First-principles data

1. Cu3AgZn2Sn2S8 (space group P1, No. 1): DFT-HSE06 (remark: doubtful: it includes the strain energy of another functional's geometry) ΔH_mix relative to Cu2ZnSnS4 (Pmc21) and Ag2ZnSnS4 (Pmc21) 5.534 meV/atom
2. CuAgZnSnS4 (space group P21, No. 4): DFT-PBEsol ΔH_mix relative to Cu2ZnSnS4 (Pmc21) and Ag2ZnSnS4 (Pmc21) 0.471 meV/atom